CoTi in Pnma, (100) slab, d_slab = 7.8 Å by MACE-MPA-0 (machine-learned potential) -> surface formation energy 2.29 J m-2
Al2ZnPtCa in I4mm, (100) slab, d_slab = 12.4 Å by hybrid DFT (HSE06) -> work function 3.90 eV
AlB3P2As2 in P3m1, neutral As-site vacancy (4-fold site), 32-atom supercell, referenced to the pure elements by MACE-MPA-0 (machine-learned potential) (remark: doubtful: it relaxed to a cell whose proportions differ from the given one's by over 8%) -> energy of formation -0.52 eV
Ba3NaN in P63/mmc by DFT (PBEsol) -> near-Fermi-level density of states (DOS, window half-width ≈ 0.4 eV) 0.821 states/eV per atom
Au4ScMg2Sr in R-3m by DFT (PBEsol) -> near-Fermi-level density of states (DOS, window half-width ≈ 0.4 eV) 0.541 states/eV per atom
CaSn2Te3, (001) film, about 13 Å thick ({110} on the underlying cubic axes), with S for the outermost Te by DFT (r2SCAN) -> valence band maximum below the vacuum level 5.14 eV
SnFrAs in P63mc, (10-10) slab, d_slab = 14.6 Å by DFT (r2SCAN) -> average nearest-neighbor distance 3.013 angstrom, slab thickness d between the centres of the outermost atoms 14.64 angstrom, shortest nearest-neighbor distance 2.661 angstrom
Janus SnSSe in P3m1, neutral S-site vacancy, 27-atom supercell, referenced to the pure elements by optB88-vdW (remark: doubtful: it includes the strain energy of another functional's geometry) -> energy of formation 1.68 eV
PtSSe in C2/m, atomically thin sheet, 1 monolayer by PET-MAD-S 1.6 (machine-learned potential) (remark: doubtful: it includes the strain energy of another functional's geometry) -> formation energy from the elements -0.44 eV/atom
V2HfNb3GeSi2 in Amm2 by PBEsol+DMFT -> max. long-lived d moment (PM state) 0.691 μB, max. d-shell μ_inst 1.990 μB, quasiparticle mass renormalization 1.452
Bi2Cu2YTe2O4 in I4/mmm, neutral Bi-site vacancy, periodic cell with 33 atoms by r²SCAN+D3(BJ) -> average outward breathing displacement of the defect's nearest neighbours 0.114 angstrom, maximum host-atom displacement 0.197 angstrom
Al3Cu2Ag3 in P3m1, neutral Al-site vacancy (next to 6 Ag and 6 Al), periodic cell with 32 atoms by WC -> near-Fermi-level density of states (DOS, window half-width ≈ 0.4 eV) 0.302 states/eV per atom
K3Cu2O4 in Cmcm, neutral K vacancy (6-fold site), 36-atom cell, from the pure elements by hybrid DFT (HSE06) -> energy of formation 2.21 eV
ScCeSb in I4/mmm, (100) slab, d_slab = 8.8 Å by DFT (PBEsol) (remark: doubtful) -> near-Fermi-level density of states (DOS, window half-width ≈ 0.2 eV) 3.506 states/eV per atom, DOS spin polarization near EF 64.39 %, maximum atom-resolved spin moment 1.296 μB
BiCuCa in P63mc, (10-10) slab, d_slab = 4.0 Å by HSE12+SOC (remark: doubtful: this k-mesh is coarse for a metal) -> valence band maximum below the vacuum level 3.95 eV
ZnNiCoTi in F-43m, Ir atom occupying a Co lattice site, 1-in-8 replacement by DFT (r2SCAN) (remark: doubtful) -> energy of substitution -2.62 eV
VMoW2Se8 in Pmm2 by hybrid DFT (HSE06) -> near-Fermi-level density of states (DOS, window half-width ≈ 0.4 eV) 0.242 states/eV per atom
RuNiCu8Al2 in P3m1, Pt substituting for Ni, 1 in 4 by r²SCAN+rVV10 -> energy of substitution -0.34 eV
PdPt4Fe in P4/mmm by DFT (r2SCAN) (remark: doubtful) -> elastic modulus C44 82.00 GPa, Poisson's ratio (Voigt–Reuss–Hill average) 0.357, speed of sound (longitudinal, polycrystalline) 4.353 km s⁻¹, transverse elastic wave velocity in the polycrystal 2.052 km s⁻¹, Debye temperature derived from elastic moduli 280.1 K
ReRb2Cl6 in Fm-3m by hybrid DFT (HSE06) (remark: not the ground state) -> magnetization M 0.33 Bohr magnetons per atom
HfPdSi in P21/m, In substituting for Si (next to 4 Hf and 5 Pd), 1 in 12 by DFT (PBEsol) -> near-Fermi-level density of states (DOS, window half-width ≈ 0.4 eV) 0.320 states/eV per atom
PdCs2I2Br4 in I4/mmm, Te atom occupying a Br lattice site, 1-in-16 replacement by vdW-DF-cx (remark: doubtful: it includes the strain energy of another functional's geometry) -> energy of substitution 1.60 eV
M-type LuTaO4 in C2/c by revPBE0 -> calculated widest gap in the density of states around EF 6.569 eV, calculated occupied-unoccupied gap 6.569 eV
ordered Cs0.6Li0.4Br in Cm, Se atom occupying a Br lattice site (3-fold site), 1-in-15 replacement by hybrid DFT (HSE06) -> energy of substitution 2.62 eV
AgHS in C2/m, neutral H-site vacancy, 24-atom supercell, referenced to the pure elements by SCAN (remark: doubtful: it includes the strain energy of another functional's geometry) -> energy of formation 0.97 eV
B2 AlNi in Pm-3m, Si atom occupying a Ni lattice site, 1-in-16 replacement by DFT (r2SCAN) -> a 2.874 angstrom, avg. dopant–NN distance (8 neighbors) 2.572 angstrom, ΔV/V (per-atom volumes) 1.141 %
α-V2O5, P atom occupying an O lattice site (2-fold site), 1-in-20 replacement by DD-PBE0 -> calculated widest gap in the density of states around EF 0.866 eV, calculated occupied-unoccupied gap 0.000 eV, M_tot per cell 3 μB, maximum atom-resolved spin moment 0.714 μB; vs measured: undoped V2O5 (Pmmn): band gap 2.1 eV
RuLaBa2O6 in R-3, Na atom occupying a Ba lattice site, 1-in-6 replacement by DFT (PBEsol) (remark: not the ground state) -> calculated occupied-unoccupied gap 0.000 eV
Nb2SrBa3O9 in P-3m1, Rb atom occupying a Ba lattice site (12-fold site), 1-in-9 replacement by BEEF-vdW -> calculated widest gap in the density of states around EF 2.893 eV, calculated occupied-unoccupied gap 0.000 eV
ordered In0.5Al0.5Sb0.5As0.5 in P3m1, (11-20) slab, d_slab = 8.6 Å by HISS -> EA 3.64 eV
CaP2N4 in Cc, neutral Ca-site vacancy, periodic cell with 28 atoms by DFT (PBEsol) (remark: doubtful) -> M_tot per cell 0.202 μB, maximum atom-resolved spin moment 0.036 μB
MoTi3Si4 in Pmmm, Ta atom occupying a Mo lattice site, 1-in-4 replacement by DFT (r2SCAN) -> near-Fermi-level density of states (DOS, window half-width ≈ 0.4 eV) 0.563 states/eV per atom